Calculated properties

When a single Pd adatom on θ-TaN(0001) where NH fills every position of the next N is calculated with rev-vdW-DF2 (remark: an idealized termination), the shortest distance to an H atom at the most stable adsorption site is 2.15 angstrom, the height h at the preferred adsorption site, above the top atom of the clean surface is 0.71 angstrom, the Bader charge q in the most favorable site is 0.05 e and the adatom spin moment magnitude (Hirshfeld) at the preferred adsorption site is 0.00 Bohr magnetons.

We ran r2SCAN+rVV10 on one adsorbed palladium atom on a dimerized Ge(100)-(2×1) surface whose dimer atoms each carry a single hydrogen atom and found that its minimum adatom–H distance at the TS of the lowest-barrier hop is 2.06 angstrom, its saddle-point height over the outermost atom of the clean surface, lowest-energy hopping path is -1.29 angstrom, its q_Bader at the saddle point of the easiest hop is -0.06 e and its absolute Hirshfeld spin moment of the adatom at the saddle point of the easiest hop is 0.00 Bohr magnetons.

When a single Zn adatom on Si(100)-(2×1), with one OH and one H on each dimer, and every OH on the same side of the row is calculated with r2SCAN+rVV10 (remark: the adatom is only metastable, as it can react with the surface), the shortest distance to an H atom at the most stable adsorption site is 2.48 angstrom, the height h at the preferred adsorption site, above the top atom of the clean surface is -0.95 angstrom, the Bader charge q in the most favorable site is 0.14 e and the adatom spin moment magnitude (Hirshfeld) at the preferred adsorption site is 0.00 Bohr magnetons.

We ran r2SCAN+rVV10 on In adatom/4H-SiC(0001):H (one H on each outermost Si) (remark: may depend on the cell and k-mesh) and found that its shortest distance to an H atom at the most stable adsorption site is 2.51 angstrom, its height h at the preferred adsorption site, above the top atom of the clean surface is 1.99 angstrom, its Bader charge q in the most favorable site is 0.22 e and its adatom spin moment magnitude (Hirshfeld) at the preferred adsorption site is 0.63 Bohr magnetons.